We ran PBE+U on Cd$_{2}$GeO$_{6}$Ti (space group R3, no. 146) (-2% (0001) biaxial strain) and found that its calculated band gap E$_{g}$ is 2.26 eV.